DFT results

Re2SiGe in P21, (100) surface, 14.6 Å film
functional: PET-OMat-S (machine-learned potential)
specific surface energy: 1.75 J m-2

CaCd3C4O12 in No. 2
functional: mBJ
electron band mass: 0.86 mₑ

BaSrCuO2Br in R3m, (11-20) surface, 8.2 Å film
functional: LDA
computed Eg^dir: 1.555 eV

AgInS2 in No. 33, (010) surface, d_slab = 4.1 Å
functional: HSE06@PBE
VBM depth below vacuum: 6.73 eV

Zr3ScB2C4 in No. 38
functional: PET-OMAD-S (machine-learned potential)
Voigt–Reuss–Hill shear modulus: 96.03 GPa
Hill Young's modulus EH: 243.6 GPa
maximum zone-centre vibrational frequency of the computational cell: 1255 cm-1
enthalpy of mixing ΔH_mix from the I4/mmm end members Sc2BC2 and Zr2BC2: -9.410 meV per atom
Voigt-Reuss-Hill Poisson ratio ν_VRH: 0.268
aggregate compressional wave velocity VP: 7.383 km/s

Hf2ZrS6, Sb replacing S (next to 3 Hf) in a sheet, substituted fraction x = 1/18
functional: PBEsol
remark: doubtful
energy of substitution: 3.15 eV

CoN in F-43m, (110) surface, 9.0 Å film
functional: PBE
density of states within about 0.2 eV of the Fermi energy: 0.630 states/eV per atom

Sc3InAlGaN6 in No. 8
functional: r2SCAN
relative permittivity εr (electronic contribution, averaged over directions): 8.020
direction-averaged n(0): 2.832

ordered Ga0.8Al0.2P in No. 44, (100) surface, d_slab = 7.8 Å
functional: revPBE
remark: doubtful: the k-points may have missed a band edge, or a crossing of bands
electron affinity: 3.99 eV

hexagonal Li3P in No. 194, (0001) biaxial strain, ε∥ = +2%
functional: PBEsol
lattice parameter a: 4.314 Å
c: 7.497 Å
observed: unstrained Li3P (Na3As type, P63/mmc): a = 4.26, c = 7.58 Å

ordered W0.5Mo0.5Ge2 in No. 67, (110) surface, d_slab = 8.1 Å
functional: PBEsol
density of states within about 0.2 eV of the Fermi energy: 0.517 states/eV per atom

In2AlAs2Sb in No. 156
functional: HSE06
computed band-gap energy: 0.69 eV